Crystal & Space group & Theory & Energy of formation of a 5 nm nanocrystal based on surface slabs optimised with an ML potential instead of DFT [eV per atom] \\
\hline
M-niobium pentoxide & - & r²SCAN, with faces that a learned potential relaxed and DFT didn't & -2.767 \\
cubic strontium pyroantimonate & Fd-3m, No. 227 & r²SCAN+rVV10, with faces that a learned potential relaxed and DFT didn't & -2.173 \\
orthorhombic aluminum fluoride & Pmmn, No. 59 & r²SCAN, with faces that a learned potential relaxed and DFT didn't & -3.755 \\
KNaCaTaAs3 & Pnma & r²SCAN, with faces that a learned potential relaxed and DFT didn't & -0.635 \\